First-principles data

1. surface reaction Al(CH3)2Cl* → Al(CH3)2* + Cl* on aluminum-terminated Al3Ti(110) precovered with 3.6 CH3CH(CH3)O/nm², slab area 1.4 × 10⁻¹⁴ cm² per cell: RPBE//rev-vdW-DF2 (remark: the saddle has no imaginary mode on a rigid slab; the layer rearranges into a higher form than its reference, and a lower one may exist; any barrier to entering the layer is left out) transition-state energy referenced to the vapour-phase reactant 1.37 eV
2. Ru(cymene)(chd)* → Ru(cyclo[C(CH(CH3)2)CHCHC(CH2)CHCH])(chd)* + H* on Ru(0001) with 5.7 CO/nm² preadsorbed, 1.59 nm² cell, chd: 1,3-cyclohexadiene, cymene: p-cymene: RPBE//rev-vdW-DF2 (remark: any barrier to entering the layer is left out) transition-state energy referenced to the vapour-phase reactant 2.61 eV